Calculated properties

orthorhombic Sr3Cu2O5 (space group Immm), F(O) (site 2 of 3), 1/25 substitution | r2SCAN meta-GGA (remark: doubtful: a label or description may not fit the structure that was computed) | ⟨d_NN⟩ at the dopant site: 2.385 Å